Computed values

* pair of neutral Kr and Sb atoms in vacuum, lowest electronic state found, relative to the separate atoms: scalar-relativistic LDA (remark: not checked against measurements) interaction energy at a separation of 2.2 Å 2.596 eV, interaction energy at a separation of 2.4 Å 1.450 eV, interaction energy at a separation of 2.6 Å 1.012 eV, interaction energy at a separation of 2.8 Å 0.523 eV, interaction energy at a separation of 3 Å 0.215 eV, interaction energy at a separation of 3.25 Å 0.034 eV
* Mo [Im-3m], free-standing 1.82 nm thick (111) film, 20 atomic layers, 300 K, current along [10-1]: PBEsol + non-self-consistent spin-orbit coupling on rescaled r2SCAN geometries (remark: not checked against measurements) ballistic-limit G/W (chemical potential shift Δμ = -0.2 eV) 11.8 G₀/nm, ballistic-limit G/W (chemical potential shift Δμ = -0.1 eV) 10.0 G₀/nm, ballistic-limit G/W (chemical potential shift Δμ = +0.1 eV) 9.45 G₀/nm, ballistic-limit G/W (chemical potential shift Δμ = +0.2 eV) 10.6 G₀/nm
* initially bare Ir(111), after adsorbing 15.7 Cl per nm², 0.76 nm² cell: r2SCAN+rVV10 (remark: a rebuilt layer, which a real surface needn't reach) mean net atomic charge (Bader) before modification, surface Ir that gains 1 added Cl neighbors -0.07 e, mean QTAIM (Bader) atomic charge of surface Ir in the modified surface, 1 added Cl attached 0.14 e, pre-modification average Ir–Ir back-bond distance (bonds that remain unbroken) at surface Ir sites that bind 1 added Cl 2.697 Å, average length of the unbroken Ir–Ir back bonds after surface modification, for surface Ir atoms with 1 added Cl attached 2.688 Å
* corundum (alumina), C_Al–H_i complex, charge -1, spin 1/2, about C1 symmetry, nucleus: Al with 6 O at 1.84 to 2.13 Å, 3.08 Å from the atom with the most spin: hybrid DFT (HSE06) (remark: this charge is never the stable one; the isotropic part lacks core polarization) smallest-magnitude principal component of A(²⁷Al) 10.1 MHz, ²⁷Al principal hyperfine constant Aii (middle in magnitude) 10.4 MHz, largest-magnitude principal value of the ²⁷Al hyperfine tensor 14.5 MHz
* a-InGaZnO (In:Ga:Zn = 1:2:1), In atom (neighbours O at 2.09, 2.14, 2.20, 2.24, 2.24 and 2.34 Å; nearest metal Ga at 2.95 Å; 4.74 Å from the defect) at an O vacancy (charge +1; the missing O was bonded to 1 In, 1 Ga and 1 Zn; nearest metals Ga at 1.9 Å, Zn at 2.0 Å, In at 2.6 Å, In at 3.1 Å and Ga at 3.4 Å): DFT (r2SCAN) (remark: a learned potential made the glass; this form is never the stable one in HSE06) integrated s spin density within the atom's PAW sphere 0.005 electrons, l = 1 projected spin population in the atom's PAW augmentation sphere 0.002 electrons, d-orbital spin population in the atom's PAW sphere 0.000 electrons
* β-silicon nitride, C_i, charge -1, spin 1/2, about Cs symmetry, nucleus: N with 3 Si at 1.73 to 1.74 Å, 3.47 Å from the atom with the most spin, mean of 2 alike: PBEsol on HSE06 geometries ¹⁴N Fermi contact hyperfine constant 3.11 MHz, b(¹⁴N) in A∥ = a + 2b 0.39 MHz, e²Qq/h (¹⁴N) -2.13 MHz, ∫(ρ↑ − ρ↓) dV over the atom's Voronoi cell 0.008 electrons
* monoclinic HfO2 [P21/c], La on Hf's site next to a vacancy of O, charge +2, spin 1/2, on the O site with 3 Hf at a mean 2.08 Å, about C1 symmetry, nucleus: Hf with 7 O at 2.03 to 2.59 Å, 2.59 Å from the atom with the most spin: hybrid DFT (HSE06) ∫(ρ↑ − ρ↓) dV over the atom's Voronoi cell -0.003 electrons, d-orbital spin population in the atom's PAW sphere -0.003 electrons
* (Zn, Hf)-codoped w-Al0.75Sc0.25N with Zn on 8.33% and Hf on 8.33% of cation sites, stress-free, one quasi-random Al28Sc12Hf4Zn4N48 cell, single domain: DFT (LDA) (remark: the same calculation in r2SCAN+rVV10 missed its lab check) piezoelectric strain constant d33 34.8 pm/V, piezoelectric strain constant d31 -12.5 pm/V, piezoelectric strain constant d15 -3.1 pm/V, effective piezoelectric coefficient d33,f of a clamped film along c 15.80 pm/V
* α-cristobalite SiO2(101) with 4.9 single silanols per nm², band of the torsion of OH bonded to Mo (one mode per cell) at the reacting site after the step O-MoCl4* + H2O + H2O → O-MoCl3(OH)* + HCl + H2O (earlier: MoCl5 binds at O-H and loses Cl as HCl), 1.6 nm² cell: r2SCAN+rVV10 (remark: not checked against measurements; the product may have lower forms) per-cell infrared absorption intensity for light polarized normal to the surface 46 km/mol
* junction of (110)-oriented bcc Nb with (111)-oriented fcc Ir, listed from the bottom up, matched at 5:6 surface cells, strained by up to 0.6%, each crystal's close-packed rows turned from the last one's by 19°: LAK + Landauer transport (remark: the same calculation in r2SCAN missed its lab check; an idealized interface) areal resistance 0.837 fΩ m², mean electron reflection probability for incidence from the lower Nb 60.3 %, mean electron reflection probability for incidence from the upper Ir 61.0 %, ballistic Landauer conductance per unit area 0.7246 ×10¹⁵ S/m²
* anatase TiO2 with 1 Ga for Ti and 1 interstitial Li in 8 formula units, lowest arrangement found, stress-free, space group P222, the ideal anatase cell's axes a ≤ b, single domain at 0 K and fixed strain: r2SCAN+rVV10 with PBEsol's Born charges and ε∞ (remark: this method missed its lab check) mean static dielectric constant ε0 59.2, static k-value in the a direction 73.6, static εr along b 73.6, total (ionic + electronic) dielectric constant in the c direction 30.4
* Si(100)-(2×1), with one H on each dimer atom, reaction HfCp2Me2 → Hf(C5H5)2Me* + Me* (opening one of the surface's Si-Si bonds; HfCp2Me2 = bis(cyclopentadienyl)dimethylhafnium), 1.18 nm² cell, gas at 10 Pa: transition-state theory on optB88-vdW//r2SCAN+rVV10 (remark: r2SCAN+rVV10 missed its lab check on sticking probabilities; a lower path may exist; with estimated vibrations) log10 of the first-order rate constant for reaction of the adsorbed species, in s⁻¹, at 250 °C -9.2